DFT results

* HfZrMo2N4 (Pmm2, #25): r²SCAN distance from N to its farthest first-shell neighbor 2.249 angstrom
* WMo2N3 (Cmc21), at 10 GPa: r²SCAN distance from N to its farthest first-shell neighbor 2.178 angstrom, change in cell volume -2.492 %